Task: estimate the DFT-PBEsol result for RbAuSeO2 (space group C2/c, no. 15).
Answer: hole effective mass (harmonic mean over directions) 2.011 m₀

Task: estimate the DFT-PBEsol result for CsTl2InCl6 (space group R3, no. 146).
Answer: Debye characteristic temperature from elastic data 94.71 K

Q: What does DFT (LDA) give for 2H-gold (under uniaxial strain of -0.5% in the [11-20] direction) (remark: doubtful: the k-mesh, or the interpolation on it, may be too coarse)?
A: The energy relative to the unstrained structure is 0.169 meV per atom and the uniaxial stress (tension positive) is -0.680 GPa.

Q: What does DFT-PBEsol give for Ca5AsP7 (space group Cm)?
A: The formation energy from the elements is -0.93 eV per atom.

Task: estimate the DFT-r2SCAN result for GeSi4C4Sn (space group I-4) (+1.5% uniaxial strain along [001]).
Answer: lattice constant a 7.400 angstrom, lattice parameter c 4.827 angstrom, theoretical density 4.419 g/cm3, mean nearest-neighbor separation 1.984 angstrom, distance from silicon to the closest atom in its first coordination shell 1.917 angstrom and distance from silicon to the furthest atom in its first coordination sphere 1.939 angstrom

Q: What does SevenNet-0 (machine-learned potential) give for BaSr2Ca2O5 (space group C2/m, no. 12)?
A: The formation energy from the elements is -2.76 eV per atom.

Task: estimate the N12 result for BeHgS2 (space group Cm, no. 8).
Answer: hole effective mass (harmonic mean over directions) 0.465 m₀

Q: What does DD-RSH-CAM give for LaScNb2O8 (space group I-4, no. 82)?
A: The calculated direct gap Eg,dir is 6.488 eV.